Calculated properties

When the reaction SnH4(g) → SnH3* + H* (dissociative adsorption) at two neighbouring top atoms (bare Si and bare Si) on Si(111) surface with its remaining dangling bonds terminated by H (1.15 nm² cell) is calculated with r2SCAN+rVV10, the new Sn-Si bond length in the product is 2.58 angstrom and the new H-Si bond length in the product is 1.50 angstrom.